Relaxed structures from a DFT study of these cases:
- a 2-atom In cluster on Si(111), with one CH3 on each top Si atom
- a single In adatom on Si(111), with one CH3 on each top Si atom
- a 3-atom In cluster on Si(111), with one CH3 on each top Si atom
- a 4-atom In cluster on Si(111), with one CH3 on each top Si atom
- a 5-atom In cluster on Si(111), with one CH3 on each top Si atom
- a 6-atom In cluster on Si(111), with one CH3 on each top Si atom

They can include metastable forms and reference structures, such as a clean host or a free molecule. Learned potentials proposed many of the starting structures, and made any amorphous part.

A slab (C9H36InSi54, net moment 1 μB), relaxed in r2SCAN+rVV10 with the first 27 atoms held:
100
Lattice="11.531 0 0 -5.7655 9.9861 0 0 0 29.4" pbc="T T F"
H 1.919 1.111 2
H 5.762 1.111 2
H 9.606 1.111 2
H -0.003 4.44 2
H 3.841 4.44 2
H 7.684 4.44 2
H -1.925 7.769 2
H 1.919 7.769 2
H 5.762 7.769 2
Si 1.919 1.111 3.496
Si 5.762 1.111 3.496
Si 9.606 1.111 3.496
Si -0.003 4.44 3.496
Si 3.841 4.44 3.496
Si 7.684 4.44 3.496
Si -1.925 7.769 3.496
Si 1.919 7.769 3.496
Si 5.762 7.769 3.496
Si 3.841 0.002 4.28
Si 7.684 0.002 4.28
Si 11.528 0.002 4.28
Si 1.919 3.33 4.28
Si 5.762 3.33 4.28
Si 9.606 3.33 4.28
Si -0.003 6.659 4.28
Si 3.841 6.659 4.28
Si 7.684 6.659 4.28
Si 3.841 0.001 6.628
Si 7.684 0.002 6.628
Si 11.528 0 6.628
Si -1.924 3.331 6.628
Si 1.92 3.329 6.627
Si 5.762 3.332 6.627
Si -0.003 6.659 6.628
Si 3.839 6.658 6.626
Si 7.684 6.659 6.628
Si -0.001 2.219 7.407
Si 3.843 2.219 7.41
Si 7.684 2.222 7.406
Si -1.924 5.55 7.41
Si 1.918 5.547 7.409
Si 5.761 5.551 7.408
Si -3.846 8.877 7.41
Si -0.002 8.878 7.411
Si 3.84 8.876 7.406
Si 0.007 2.225 9.757
Si 3.843 2.222 9.761
Si 7.686 2.227 9.755
Si 1.92 5.548 9.758
Si -1.923 5.551 9.759
Si 5.762 5.551 9.757
Si -3.845 8.877 9.76
Si 0 8.875 9.761
Si 3.841 8.873 9.754
Si 1.924 1.11 10.547
Si 5.768 1.111 10.54
Si 9.613 1.111 10.52
Si -0.002 4.441 10.549
Si 3.842 4.441 10.548
Si 7.685 4.447 10.544
Si -1.923 7.769 10.55
Si 1.921 7.764 10.548
Si 5.763 7.769 10.548
C 9.58 1.092 12.429
C 7.666 4.457 12.446
C 1.928 1.113 12.453
C 5.782 1.116 12.452
C -0.01 4.424 12.455
C 3.839 4.439 12.454
C 1.907 7.737 12.452
C -1.928 7.765 12.456
C 5.748 7.778 12.454
H 8.563 0.84 12.746
H 2.529 0.289 12.844
H 6.402 0.296 12.829
H 10.253 0.336 12.837
H 0.916 1.006 12.848
H 2.342 2.045 12.842
H 6.18 2.063 12.827
H 9.848 2.065 12.846
H 0.587 3.595 12.84
H 4.437 3.615 12.847
H -1.026 4.313 12.84
H 2.825 4.332 12.842
H 6.656 4.301 12.83
H 4.253 5.369 12.848
H 8.027 5.409 12.84
H -1.339 6.934 12.848
H 2.505 6.909 12.838
H 0.891 7.618 12.831
H -2.943 7.666 12.842
H 4.731 7.68 12.838
H 6.165 8.709 12.843
H 4.778 0.986 12.859
H 8.297 3.67 12.864
H 0.4 5.35 12.86
H 6.339 6.954 12.856
H -1.506 8.69 12.853
H 2.309 8.657 12.881
In 7.82 1.18 15.321

A slab (C9H36InSi54, net moment 1 μB), relaxed in r2SCAN+rVV10 with the first 27 atoms held:
100
Lattice="11.531 0 0 -5.7655 9.9861 0 0 0 29.4" pbc="T T F"
H 1.919 1.111 2
H 5.762 1.111 2
H 9.606 1.111 2
H -0.003 4.44 2
H 3.841 4.44 2
H 7.684 4.44 2
H -1.925 7.769 2
H 1.919 7.769 2
H 5.762 7.769 2
Si 1.919 1.111 3.496
Si 5.762 1.111 3.496
Si 9.606 1.111 3.496
Si -0.003 4.44 3.496
Si 3.841 4.44 3.496
Si 7.684 4.44 3.496
Si -1.925 7.769 3.496
Si 1.919 7.769 3.496
Si 5.762 7.769 3.496
Si 3.841 0.002 4.28
Si 7.684 0.002 4.28
Si 11.528 0.002 4.28
Si 1.919 3.33 4.28
Si 5.762 3.33 4.28
Si 9.606 3.33 4.28
Si -0.003 6.659 4.28
Si 3.841 6.659 4.28
Si 7.684 6.659 4.28
Si 3.841 0.002 6.629
Si 7.685 0.001 6.628
Si 11.528 0.003 6.629
Si 1.919 3.331 6.629
Si 5.761 3.33 6.629
Si 9.605 3.329 6.628
Si -0.004 6.659 6.629
Si 3.84 6.66 6.629
Si 7.682 6.659 6.629
Si -0.004 2.222 7.413
Si 3.84 2.221 7.413
Si 7.683 2.219 7.411
Si -1.927 5.548 7.409
Si 5.76 5.55 7.412
Si 1.918 5.55 7.412
Si -3.847 8.879 7.411
Si -0.002 8.878 7.41
Si 3.841 8.879 7.413
Si -0.006 2.22 9.764
Si 3.84 2.222 9.763
Si 7.682 2.22 9.761
Si -1.932 5.548 9.758
Si 1.919 5.553 9.762
Si 5.759 5.55 9.762
Si -3.855 8.883 9.762
Si 0 8.881 9.759
Si 3.84 8.879 9.762
Si -0.006 4.443 10.543
Si -1.928 7.773 10.531
Si 1.917 1.115 10.552
Si 5.761 1.111 10.553
Si 9.603 1.112 10.554
Si 3.838 4.441 10.554
Si 7.678 4.438 10.55
Si 1.92 7.771 10.553
Si 5.76 7.768 10.554
C -1.904 7.748 12.441
C 1.915 1.112 12.458
C 5.758 1.1 12.459
C 9.602 1.115 12.459
C 3.834 4.438 12.46
C 7.669 4.424 12.454
C -0.015 4.45 12.455
C 1.937 7.772 12.457
C 5.771 7.767 12.46
H 2.528 0.298 12.849
H 6.366 0.282 12.848
H 0.902 0.985 12.847
H 4.744 0.978 12.845
H 8.592 0.982 12.85
H 8.278 3.609 12.848
H 2.821 4.32 12.848
H 6.656 4.298 12.839
H -1.038 4.356 12.831
H 0.419 5.383 12.831
H -1.234 6.946 12.765
H 2.55 6.957 12.844
H 6.385 6.953 12.848
H 2.344 8.707 12.846
H 6.171 8.705 12.848
H 10.222 0.307 12.852
H 2.312 2.05 12.851
H 6.157 2.034 12.858
H 9.989 2.057 12.85
H 0.571 3.624 12.861
H 4.44 3.619 12.851
H 4.236 5.372 12.855
H 8.064 5.355 12.866
H -2.897 7.559 12.851
H 4.762 7.643 12.857
H 0.935 7.652 12.874
H -1.527 8.686 12.852
In -1.011 6.064 15.342

A slab (C9H36InSi54, net moment 0.9 μB), relaxed in PBEsol with the first 27 atoms held:
100
Lattice="11.531 0 0 -5.7655 9.9861 0 0 0 29.4" pbc="T T F"
H 1.919 1.111 2
H 5.762 1.111 2
H 9.606 1.111 2
H -0.003 4.44 2
H 3.841 4.44 2
H 7.684 4.44 2
H -1.925 7.769 2
H 1.919 7.769 2
H 5.762 7.769 2
Si 1.919 1.111 3.496
Si 5.762 1.111 3.496
Si 9.606 1.111 3.496
Si -0.003 4.44 3.496
Si 3.841 4.44 3.496
Si 7.684 4.44 3.496
Si -1.925 7.769 3.496
Si 1.919 7.769 3.496
Si 5.762 7.769 3.496
Si 3.841 0.002 4.28
Si 7.684 0.002 4.28
Si 11.528 0.002 4.28
Si 1.919 3.33 4.28
Si 5.762 3.33 4.28
Si 9.606 3.33 4.28
Si -0.003 6.659 4.28
Si 3.841 6.659 4.28
Si 7.684 6.659 4.28
Si 3.842 0.002 6.625
Si 7.686 0 6.623
Si 11.528 0.003 6.624
Si 1.919 3.331 6.625
Si 5.762 3.33 6.624
Si 9.605 3.328 6.624
Si -0.004 6.658 6.625
Si 3.84 6.659 6.624
Si 7.682 6.659 6.624
Si -0.003 2.222 7.402
Si 3.841 2.221 7.402
Si 7.683 2.219 7.4
Si -1.927 5.547 7.397
Si 1.918 5.55 7.403
Si 5.761 5.549 7.401
Si -3.846 8.879 7.399
Si -0.001 8.877 7.399
Si 3.842 8.878 7.402
Si 3.842 2.221 9.748
Si 7.684 2.218 9.745
Si -1.935 5.547 9.743
Si 1.921 5.553 9.75
Si 5.759 5.55 9.747
Si -3.857 8.885 9.746
Si 0.004 8.881 9.744
Si 3.841 8.878 9.748
Si -0.005 2.218 9.75
Si 1.919 1.116 10.536
Si 5.762 1.111 10.537
Si 9.604 1.11 10.537
Si -0.006 4.442 10.522
Si 3.839 4.439 10.538
Si 7.676 4.435 10.533
Si -1.928 7.774 10.504
Si 1.922 7.771 10.538
Si 5.761 7.767 10.538
C 1.917 1.115 12.443
C 5.759 1.097 12.443
C 9.605 1.113 12.443
C 3.837 4.435 12.444
C 7.666 4.413 12.438
C -0.016 4.452 12.44
C -1.895 7.745 12.418
C 1.953 7.773 12.444
C 5.779 7.767 12.444
H -1.164 6.969 12.715
H 2.567 0.317 12.836
H 6.404 0.293 12.831
H 10.261 0.32 12.836
H 0.901 0.949 12.834
H 4.741 0.937 12.831
H 8.591 0.942 12.837
H 2.284 2.076 12.836
H 6.129 2.053 12.845
H 9.963 2.077 12.836
H 4.478 3.629 12.835
H 8.307 3.607 12.83
H 6.648 4.25 12.825
H -1.051 4.33 12.812
H 2.82 4.28 12.837
H 0.403 5.409 12.808
H 4.213 5.391 12.841
H 2.612 6.977 12.824
H 6.432 6.969 12.831
H -2.882 7.495 12.834
H 4.768 7.604 12.848
H -1.557 8.705 12.837
H 2.329 8.734 12.829
H 6.149 8.729 12.832
H 0.598 3.636 12.853
H 8.034 5.362 12.863
H 0.953 7.609 12.88
In -1.053 6.037 15.06

A slab (C9H36InSi54, net moment 1 μB), relaxed in rev-vdW-DF2 with the first 27 atoms held:
100
Lattice="11.531 0 0 -5.7655 9.9861 0 0 0 29.4" pbc="T T F"
H 1.919 1.111 2
H 5.762 1.111 2
H 9.606 1.111 2
H -0.003 4.44 2
H 3.841 4.44 2
H 7.684 4.44 2
H -1.925 7.769 2
H 1.919 7.769 2
H 5.762 7.769 2
Si 1.919 1.111 3.496
Si 5.762 1.111 3.496
Si 9.606 1.111 3.496
Si -0.003 4.44 3.496
Si 3.841 4.44 3.496
Si 7.684 4.44 3.496
Si -1.925 7.769 3.496
Si 1.919 7.769 3.496
Si 5.762 7.769 3.496
Si 3.841 0.002 4.28
Si 7.684 0.002 4.28
Si 11.528 0.002 4.28
Si 1.919 3.33 4.28
Si 5.762 3.33 4.28
Si 9.606 3.33 4.28
Si -0.003 6.659 4.28
Si 3.841 6.659 4.28
Si 7.684 6.659 4.28
Si 3.841 0.002 6.637
Si 7.685 0.001 6.635
Si 11.528 0.002 6.636
Si 1.919 3.33 6.637
Si 5.762 3.33 6.636
Si 9.605 3.328 6.636
Si -0.004 6.658 6.636
Si 3.84 6.66 6.636
Si 7.682 6.659 6.636
Si -0.003 2.222 7.427
Si 3.84 2.221 7.428
Si 7.683 2.219 7.426
Si -1.927 5.548 7.423
Si 1.918 5.55 7.426
Si 5.76 5.549 7.427
Si -3.847 8.879 7.425
Si -0.002 8.878 7.424
Si 3.842 8.878 7.427
Si -0.005 2.219 9.785
Si 3.841 2.222 9.785
Si 7.683 2.219 9.782
Si -1.932 5.548 9.779
Si 1.921 5.553 9.784
Si 5.759 5.55 9.784
Si -3.855 8.883 9.783
Si 0.002 8.881 9.781
Si 3.841 8.879 9.784
Si 1.919 1.115 10.579
Si 5.762 1.111 10.58
Si 9.604 1.111 10.58
Si -0.005 4.442 10.565
Si 3.839 4.44 10.581
Si 7.678 4.437 10.575
Si -1.927 7.773 10.554
Si 1.921 7.771 10.578
Si 5.761 7.767 10.581
C 1.916 1.112 12.496
C 5.759 1.099 12.497
C 9.604 1.115 12.496
C -0.013 4.447 12.489
C 3.835 4.437 12.497
C 7.669 4.423 12.49
C -1.904 7.75 12.476
C 1.94 7.772 12.493
C 5.774 7.767 12.497
H -1.206 6.961 12.801
H 2.554 0.308 12.889
H 6.392 0.29 12.887
H 10.249 0.317 12.891
H 0.9 0.96 12.887
H 4.741 0.951 12.885
H 8.59 0.956 12.89
H 6.138 2.049 12.898
H 2.293 2.066 12.891
H 9.972 2.074 12.889
H 0.597 3.629 12.896
H 4.466 3.628 12.89
H 8.303 3.616 12.884
H -1.041 4.328 12.866
H 2.817 4.293 12.888
H 6.652 4.271 12.877
H 0.403 5.397 12.863
H 4.218 5.388 12.894
H 8.043 5.371 12.903
H 2.58 6.967 12.881
H 6.413 6.962 12.887
H -2.902 7.534 12.885
H 0.934 7.627 12.912
H 4.761 7.617 12.898
H -1.551 8.707 12.887
H 2.326 8.725 12.883
H 6.153 8.722 12.888
In -1.012 6.066 15.407

A slab (C9H36In2Si54, net moment 2 μB), relaxed in r2SCAN+rVV10 with the first 27 atoms held:
101
Lattice="11.531 0 0 -5.7655 9.9861 0 0 0 29.4" pbc="T T F"
H 1.919 1.111 2
H 5.762 1.111 2
H 9.606 1.111 2
H -0.003 4.44 2
H 3.841 4.44 2
H 7.684 4.44 2
H -1.925 7.769 2
H 1.919 7.769 2
H 5.762 7.769 2
Si 1.919 1.111 3.496
Si 5.762 1.111 3.496
Si 9.606 1.111 3.496
Si -0.003 4.44 3.496
Si 3.841 4.44 3.496
Si 7.684 4.44 3.496
Si -1.925 7.769 3.496
Si 1.919 7.769 3.496
Si 5.762 7.769 3.496
Si 3.841 0.002 4.28
Si 7.684 0.002 4.28
Si 11.528 0.002 4.28
Si 1.919 3.33 4.28
Si 5.762 3.33 4.28
Si 9.606 3.33 4.28
Si -0.003 6.659 4.28
Si 3.841 6.659 4.28
Si 7.684 6.659 4.28
Si 3.84 0.002 6.63
Si 7.682 -0.001 6.628
Si 11.528 0.001 6.629
Si 1.92 3.332 6.629
Si 5.759 3.331 6.628
Si 9.606 3.331 6.628
Si -0.002 6.66 6.628
Si 3.838 6.659 6.628
Si 7.684 6.66 6.629
Si -0.002 2.222 7.41
Si 3.839 2.22 7.415
Si 7.681 2.22 7.402
Si 1.918 5.55 7.416
Si -1.924 5.551 7.409
Si 5.76 5.551 7.411
Si -3.847 8.879 7.415
Si -0.005 8.878 7.415
Si 3.84 8.878 7.411
Si 7.676 2.218 9.749
Si 0.002 2.225 9.758
Si 3.838 2.222 9.766
Si -1.92 5.554 9.758
Si 1.919 5.551 9.768
Si 5.755 5.555 9.76
Si -3.848 8.879 9.766
Si -0.005 8.877 9.766
Si 3.839 8.873 9.761
Si 9.604 1.114 10.522
Si 7.683 4.441 10.519
Si 1.917 1.111 10.558
Si 5.759 1.11 10.555
Si -0.004 4.441 10.556
Si 3.84 4.439 10.559
Si -1.928 7.769 10.558
Si 1.916 7.77 10.559
Si 5.762 7.771 10.559
C 9.594 1.127 12.434
C 7.683 4.435 12.43
C 1.915 1.112 12.462
C 5.767 1.107 12.46
C -0.005 4.437 12.461
C 3.846 4.439 12.464
C -1.932 7.759 12.463
C 1.917 7.77 12.464
C 5.753 7.774 12.463
H 10.197 0.308 12.831
H 8.572 1.017 12.806
H 10.005 2.071 12.804
H 8.31 3.618 12.8
H 6.668 4.298 12.811
H 8.074 5.379 12.815
H 2.53 0.3 12.854
H 6.386 0.298 12.85
H 0.906 0.984 12.858
H 4.758 0.972 12.855
H 6.156 2.045 12.861
H 2.311 2.05 12.855
H 0.61 3.625 12.854
H 4.451 3.619 12.856
H -1.013 4.311 12.862
H 2.835 4.323 12.858
H 0.391 5.374 12.856
H 4.253 5.372 12.858
H -1.325 6.94 12.854
H 2.528 6.955 12.856
H 6.371 6.968 12.865
H -2.944 7.641 12.853
H 0.906 7.648 12.855
H 4.742 7.643 12.852
H -1.528 8.691 12.861
H 2.317 8.705 12.86
H 6.142 8.716 12.857
In 9.368 1.509 15.608
In 7.874 4.131 15.598

A slab (C9H36In2Si54, net moment 2 μB), relaxed in r2SCAN+rVV10 with the first 27 atoms held:
101
Lattice="11.531 0 0 -5.7655 9.9861 0 0 0 29.4" pbc="T T F"
H 1.919 1.111 2
H 5.762 1.111 2
H 9.606 1.111 2
H -0.003 4.44 2
H 3.841 4.44 2
H 7.684 4.44 2
H -1.925 7.769 2
H 1.919 7.769 2
H 5.762 7.769 2
Si 1.919 1.111 3.496
Si 5.762 1.111 3.496
Si 9.606 1.111 3.496
Si -0.003 4.44 3.496
Si 3.841 4.44 3.496
Si 7.684 4.44 3.496
Si -1.925 7.769 3.496
Si 1.919 7.769 3.496
Si 5.762 7.769 3.496
Si 3.841 0.002 4.28
Si 7.684 0.002 4.28
Si 11.528 0.002 4.28
Si 1.919 3.33 4.28
Si 5.762 3.33 4.28
Si 9.606 3.33 4.28
Si -0.003 6.659 4.28
Si 3.841 6.659 4.28
Si 7.684 6.659 4.28
Si 3.841 0.002 6.629
Si 7.683 0.002 6.629
Si 1.918 3.331 6.628
Si 5.762 3.332 6.628
Si 9.602 3.33 6.627
Si -0.004 6.66 6.628
Si 3.842 6.66 6.628
Si 7.682 6.659 6.627
Si 5.761 9.985 6.627
Si -0.006 2.219 7.402
Si 3.841 2.222 7.41
Si 7.682 2.22 7.415
Si -1.927 5.55 7.409
Si 1.919 5.551 7.408
Si 5.762 5.55 7.416
Si -3.846 8.877 7.412
Si -0.004 8.879 7.415
Si 3.839 8.878 7.415
Si -0.01 2.215 9.748
Si 3.845 2.224 9.759
Si 7.681 2.22 9.765
Si -1.932 5.551 9.757
Si 1.924 5.553 9.756
Si 5.762 5.55 9.767
Si -3.846 8.871 9.762
Si -0.003 8.878 9.764
Si 3.839 8.877 9.765
Si 1.918 1.112 10.525
Si -0.003 4.438 10.516
Si 5.76 1.11 10.557
Si 9.602 1.11 10.554
Si 3.84 4.44 10.555
Si 7.683 4.438 10.557
Si -1.922 7.767 10.556
Si 1.917 7.769 10.556
Si 5.761 7.77 10.558
C 1.905 1.127 12.437
C 0 4.435 12.429
C 5.748 1.114 12.462
C 9.601 1.118 12.46
C 3.835 4.449 12.461
C 7.683 4.443 12.463
C -1.921 7.758 12.462
C 1.917 7.769 12.462
C 5.767 7.78 12.463
H 1.279 0.321 12.824
H 2.914 1.002 12.835
H 9.169 2.042 12.849
H 1.507 2.083 12.792
H -0.608 3.61 12.81
H 1.023 4.322 12.8
H -0.408 5.373 12.81
H 3.424 5.384 12.846
H 5.136 0.298 12.853
H 9.014 0.287 12.855
H 6.756 0.996 12.863
H 10.612 1.03 12.863
H 5.343 2.05 12.85
H 3.234 3.632 12.867
H 7.064 3.634 12.856
H 4.846 4.342 12.858
H 8.691 4.315 12.861
H 7.288 5.384 12.851
H -2.512 6.928 12.853
H 1.308 6.955 12.86
H 5.162 6.965 12.863
H -0.907 7.66 12.855
H 2.928 7.652 12.855
H 6.78 7.666 12.855
H -2.342 8.683 12.86
H 1.514 8.706 12.851
H 5.363 8.716 12.852
In 1.524 1.605 15.623
In 0.223 4.328 15.585

A slab (C9H36In2Si54, net moment 2 μB), relaxed in PBEsol with the first 27 atoms held:
101
Lattice="11.531 0 0 -5.7655 9.9861 0 0 0 29.4" pbc="T T F"
H 1.919 1.111 2
H 5.762 1.111 2
H 9.606 1.111 2
H -0.003 4.44 2
H 3.841 4.44 2
H 7.684 4.44 2
H -1.925 7.769 2
H 1.919 7.769 2
H 5.762 7.769 2
Si 1.919 1.111 3.496
Si 5.762 1.111 3.496
Si 9.606 1.111 3.496
Si -0.003 4.44 3.496
Si 3.841 4.44 3.496
Si 7.684 4.44 3.496
Si -1.925 7.769 3.496
Si 1.919 7.769 3.496
Si 5.762 7.769 3.496
Si 3.841 0.002 4.28
Si 7.684 0.002 4.28
Si 11.528 0.002 4.28
Si 1.919 3.33 4.28
Si 5.762 3.33 4.28
Si 9.606 3.33 4.28
Si -0.003 6.659 4.28
Si 3.841 6.659 4.28
Si 7.684 6.659 4.28
Si 3.84 0.002 6.626
Si 7.683 -0.001 6.625
Si 11.528 0.001 6.626
Si 1.92 3.331 6.625
Si 5.759 3.331 6.625
Si 9.606 3.33 6.625
Si -0.002 6.659 6.625
Si 3.839 6.659 6.625
Si 7.684 6.66 6.625
Si -0.002 2.221 7.404
Si 3.84 2.22 7.409
Si 7.682 2.22 7.398
Si 1.919 5.549 7.409
Si -1.924 5.55 7.403
Si 5.761 5.551 7.405
Si -3.847 8.878 7.408
Si -0.004 8.877 7.408
Si 3.84 8.878 7.405
Si 7.677 2.217 9.743
Si -1.919 5.552 9.75
Si 0.002 2.224 9.751
Si 3.839 2.221 9.756
Si 1.919 5.55 9.758
Si 5.756 5.554 9.752
Si -3.847 8.879 9.756
Si -0.004 8.877 9.756
Si 3.839 8.873 9.753
Si 1.918 1.11 10.547
Si 5.759 1.109 10.545
Si 9.605 1.114 10.516
Si -0.003 4.44 10.547
Si 3.84 4.439 10.547
Si 7.684 4.44 10.513
Si -1.927 7.769 10.546
Si 1.917 7.769 10.547
Si 5.763 7.771 10.547
C 5.766 1.105 12.449
C 9.595 1.126 12.43
C 7.683 4.436 12.426
C 1.918 1.111 12.451
C -0.002 4.437 12.451
C 3.847 4.438 12.452
C -1.93 7.759 12.451
C 1.918 7.768 12.452
C 5.754 7.774 12.451
H 2.57 0.315 12.844
H 6.421 0.31 12.842
H 10.235 0.322 12.826
H 0.904 0.945 12.849
H 4.753 0.931 12.845
H 8.566 0.977 12.8
H 2.282 2.073 12.844
H 9.974 2.096 12.797
H 0.651 3.641 12.844
H 4.489 3.634 12.845
H 8.349 3.634 12.795
H 2.831 4.283 12.848
H 6.663 4.259 12.805
H 0.363 5.398 12.847
H 4.221 5.396 12.846
H 8.042 5.404 12.809
H -1.287 6.956 12.843
H 2.565 6.968 12.845
H -2.947 7.602 12.843
H 0.902 7.606 12.845
H 4.738 7.604 12.841
H 6.111 8.739 12.845
H 6.125 2.064 12.856
H -1.012 4.271 12.859
H 6.408 6.985 12.855
H -1.559 8.716 12.85
H 2.285 8.727 12.851
In 9.382 1.514 15.564
In 7.89 4.133 15.555

A slab (C9H36In2Si54, net moment 2 μB), relaxed in rev-vdW-DF2 with the first 27 atoms held:
101
Lattice="11.531 0 0 -5.7655 9.9861 0 0 0 29.4" pbc="T T F"
H 1.919 1.111 2
H 5.762 1.111 2
H 9.606 1.111 2
H -0.003 4.44 2
H 3.841 4.44 2
H 7.684 4.44 2
H -1.925 7.769 2
H 1.919 7.769 2
H 5.762 7.769 2
Si 1.919 1.111 3.496
Si 5.762 1.111 3.496
Si 9.606 1.111 3.496
Si -0.003 4.44 3.496
Si 3.841 4.44 3.496
Si 7.684 4.44 3.496
Si -1.925 7.769 3.496
Si 1.919 7.769 3.496
Si 5.762 7.769 3.496
Si 3.841 0.002 4.28
Si 7.684 0.002 4.28
Si 11.528 0.002 4.28
Si 1.919 3.33 4.28
Si 5.762 3.33 4.28
Si 9.606 3.33 4.28
Si -0.003 6.659 4.28
Si 3.841 6.659 4.28
Si 7.684 6.659 4.28
Si 3.84 0.001 6.637
Si 7.683 -0.001 6.635
Si 11.528 0.001 6.637
Si 1.92 3.331 6.636
Si 5.76 3.331 6.635
Si 9.607 3.33 6.636
Si -0.001 6.659 6.636
Si 3.839 6.659 6.635
Si 7.684 6.66 6.637
Si -0.001 2.221 7.426
Si 3.84 2.22 7.431
Si 7.682 2.22 7.419
Si 1.919 5.549 7.432
Si -1.923 5.55 7.425
Si 5.761 5.551 7.427
Si -3.847 8.878 7.431
Si -0.004 8.877 7.431
Si 3.84 8.877 7.427
Si 0.002 2.224 9.782
Si 3.84 2.22 9.789
Si 7.677 2.217 9.773
Si 1.919 5.549 9.79
Si -1.919 5.552 9.781
Si 5.756 5.553 9.783
Si -3.847 8.878 9.789
Si -0.004 8.877 9.789
Si 3.84 8.872 9.784
Si 1.918 1.11 10.586
Si 5.761 1.109 10.584
Si 9.605 1.113 10.553
Si -0.003 4.439 10.584
Si 3.841 4.439 10.587
Si 7.684 4.44 10.55
Si -1.926 7.768 10.586
Si 1.917 7.769 10.587
Si 5.763 7.77 10.586
C 1.916 1.111 12.501
C 5.768 1.106 12.499
C 9.597 1.124 12.474
C -0.003 4.436 12.499
C 3.849 4.438 12.502
C 7.684 4.436 12.471
C -1.929 7.758 12.501
C 1.919 7.769 12.502
C 5.756 7.774 12.502
H 9.99 2.083 12.847
H 8.335 3.63 12.846
H 2.553 0.307 12.896
H 6.408 0.303 12.892
H 10.224 0.312 12.87
H 0.902 0.962 12.898
H 4.755 0.951 12.897
H 8.571 0.989 12.851
H 2.294 2.065 12.896
H 6.142 2.058 12.901
H 0.635 3.631 12.893
H 4.478 3.627 12.896
H -1.015 4.287 12.902
H 2.834 4.299 12.901
H 6.666 4.275 12.856
H 0.376 5.388 12.897
H 4.238 5.388 12.897
H 8.055 5.397 12.857
H -1.3 6.947 12.895
H 2.553 6.962 12.896
H 6.394 6.975 12.905
H -2.946 7.617 12.895
H 0.904 7.624 12.897
H 4.74 7.621 12.893
H -1.544 8.707 12.902
H 2.301 8.721 12.9
H 6.128 8.73 12.897
In 9.429 1.477 15.743
In 7.899 4.163 15.735

A slab (C9H36In3Si54, net moment 1 μB), relaxed in r2SCAN+rVV10 with the first 27 atoms held:
102
Lattice="11.531 0 0 -5.7655 9.9861 0 0 0 29.4" pbc="T T F"
H 1.919 1.111 2
H 5.762 1.111 2
H 9.606 1.111 2
H -0.003 4.44 2
H 3.841 4.44 2
H 7.684 4.44 2
H -1.925 7.769 2
H 1.919 7.769 2
H 5.762 7.769 2
Si 1.919 1.111 3.496
Si 5.762 1.111 3.496
Si 9.606 1.111 3.496
Si -0.003 4.44 3.496
Si 3.841 4.44 3.496
Si 7.684 4.44 3.496
Si -1.925 7.769 3.496
Si 1.919 7.769 3.496
Si 5.762 7.769 3.496
Si 3.841 0.002 4.28
Si 7.684 0.002 4.28
Si 11.528 0.002 4.28
Si 1.919 3.33 4.28
Si 5.762 3.33 4.28
Si 9.606 3.33 4.28
Si -0.003 6.659 4.28
Si 3.841 6.659 4.28
Si 7.684 6.659 4.28
Si 3.837 0.003 6.633
Si 7.681 0.003 6.633
Si 11.526 0.003 6.633
Si 1.917 3.333 6.632
Si 5.758 3.334 6.632
Si 9.603 3.333 6.633
Si -0.006 6.66 6.633
Si 3.838 6.659 6.633
Si 7.681 6.66 6.633
Si -0.007 2.224 7.42
Si 3.836 2.224 7.424
Si 7.678 2.225 7.42
Si -1.93 5.553 7.425
Si 1.914 5.552 7.425
Si 5.758 5.553 7.428
Si -3.852 8.88 7.425
Si -0.009 8.881 7.425
Si 3.835 8.88 7.421
Si -0.001 2.23 9.772
Si 3.838 2.228 9.777
Si 7.676 2.23 9.772
Si -1.931 5.556 9.778
Si 1.915 5.554 9.778
Si 5.758 5.555 9.782
Si -3.852 8.881 9.777
Si -0.009 8.883 9.777
Si 3.835 8.876 9.774
Si 9.601 1.117 10.543
Si 1.915 1.116 10.568
Si 5.756 1.116 10.571
Si -0.011 4.449 10.572
Si 3.833 4.446 10.578
Si 7.678 4.447 10.579
Si -1.933 7.775 10.577
Si 1.909 7.774 10.574
Si 5.756 7.775 10.578
C 1.901 1.109 12.473
C 5.753 1.114 12.477
C 9.582 1.122 12.454
C -0.021 4.438 12.478
C 3.824 4.439 12.483
C 7.667 4.445 12.484
C -1.94 7.773 12.482
C 1.902 7.77 12.479
C 5.739 7.779 12.484
H 8.556 1.003 12.816
H 9.969 2.07 12.835
H 2.521 0.302 12.87
H 6.352 0.289 12.867
H 10.187 0.306 12.856
H 0.887 0.965 12.85
H 4.741 1.005 12.871
H 6.166 2.045 12.872
H 2.276 2.051 12.876
H 0.586 3.618 12.867
H 4.435 3.623 12.873
H 8.281 3.637 12.886
H -1.034 4.319 12.867
H 2.811 4.314 12.87
H 6.654 4.318 12.87
H 0.382 5.37 12.88
H 4.221 5.374 12.88
H 8.058 5.386 12.876
H -1.339 6.951 12.875
H 2.516 6.959 12.874
H 6.354 6.971 12.883
H 0.89 7.646 12.868
H 4.726 7.65 12.868
H -2.954 7.662 12.87
H -1.531 8.706 12.876
H 2.297 8.709 12.876
H 6.128 8.72 12.879
In 8.267 0.688 15.703
In -0.461 1.854 15.688
In 9.636 1.411 18.126
